HSE06 hybrid DFT predicts that cubic In2NNi6 [Fm-3m, no. 225] has a longitudinal speed of sound in a polycrystal of 5.071 km/s, a transverse speed of sound in a polycrystal of 2.458 km/s and an elastic Debye temperature of 360.2 K.
HSE06 hybrid DFT gives NiAgCu3 [R3m] a density of states within about 0.2 eV of the Fermi level of 0.248 states/eV per atom, a spin polarisation near the Fermi level of -9.91 % and a largest spin moment on one atom of 1.168 μB.
r2SCAN meta-GGA predicts that BaHSCl [P63mc] has a calculated band gap of 3.98 eV.
SOGGA predicts that orthorhombic HfZr3 [Pmm2, no. 25] has a bulk modulus of 104 GPa.
r2SCAN meta-GGA gives orthorhombic NiRh2 [Immm, no. 71] (remark: without LO-TO splitting) a top optical phonon of 228 cm-1.
rev-vdW-DF2 gives AlB3N4 [Cm] a volume of 8.6 Å³/atom.
HSE06 hybrid DFT predicts that Y2ZrP3 [I4/mmm] (+0.5% biaxial strain in the (001) plane) has a calculated band gap of 0.00 eV.
PET-OMat-S (machine-learned potential) gives tetragonal Ge2MgNdPt [I-4m2, no. 119] (remark: without LO-TO splitting) a top optical phonon of 294 cm-1.
r2SCAN meta-GGA predicts that orthorhombic AlAs4Ga2In [Amm2, no. 38] has a volume of 24.2 Å³/atom.
r2SCAN meta-GGA gives rhombohedral AlInO3 [R3m, no. 160] (ε_[11-20] = +0.5%, uniaxial) (remark: without LO-TO splitting) a top optical phonon of 671 cm-1.
r²SCAN+SOC gives hexagonal Au2HgScSi2 [P-6m2, no. 187] ((0001) biaxial strain, ε = +4.5%) a volume of 19.1 Å³/atom.
optB86b-vdW gives tetragonal MgPd2V [P4/mmm, no. 123] a density of states within about 0.2 eV of the Fermi level of 0.752 states/eV per atom.
r2SCAN meta-GGA predicts that Pb5S2Se2Te [R3m] (-2% uniaxial strain along [0001]) has a volume of 29.1 Å³/atom.
HSE12s predicts that orthorhombic As2Ga5PSb2 [Imm2, no. 44] has a calculated band gap of 0.89 eV.
DFT (PBEsol) predicts that monoclinic AuNaSe2Sr [P2/c, no. 13] (remark: without LO-TO splitting) has a top optical phonon of 238 cm-1.
revTPSS gives W3Ta [Pm-3n] a calculated band gap of 0.00 eV.
DFT (PBEsol) predicts that InGa3P2As2 [R3m] has a volume of 22.7 Å³/atom.
AM05 predicts that cubic FeIr7 [Fm-3m, no. 225] (P = 5 GPa) (remark: not the ground state; doubtful) has a density of states within about 0.2 eV of the Fermi level of 1.091 states/eV per atom.
PET-MAD-S 1.6 (machine-learned potential) predicts that hexagonal AlC2Hf4P [P-6m2, no. 187] has a lowest optical phonon at the zone centre (negative if imaginary) of 70.75 cm⁻¹.
r²SCAN+rVV10+SOC gives monoclinic Ga3HfN3Zr5 [Cm, no. 8] a volume of 15.9 Å³/atom.
DFT (PBEsol) predicts that YSc2InN4 [I-4m2] (-2.4% biaxial strain in the (001) plane) has a volume of 11.9 Å³/atom.
LAK gives monoclinic AlB2GaN4 [Pm, no. 6] a volume of 8.4 Å³/atom.
PET-MAD-S 1.6 (machine-learned potential) gives orthorhombic Pb3S2Se2Sn [Cmmm, no. 65] (remark: without LO-TO splitting) a top optical phonon of 215 cm-1.
SCAN predicts that tetragonal Al2LaMg [P4/mmm, no. 123] has a density of states within about 0.2 eV of the Fermi level of 0.394 states/eV per atom.